[PBE0-1/3] SrAl2ZrO6 [R32, No. 155], at the lattice parameters of BaAl2ZrO6: calculated band gap = 6.49 eV
[HSEsol] PbSn2HgSe4 [Imma, No. 74], Imma ordering, 62% unlike pairs: calculated band gap = 0.00 eV
[TPSS] CaScSn6 [P4/mmm, No. 123]: calculated band gap = 0.00 eV
[LDA] CsAgBr2I [I4/mmm]: calculated band gap = 0.00 eV